First-principles data

vdW-DF gives NbPd2 (I4/mmm, #139) a formation energy per atom of -0.35 eV per atom.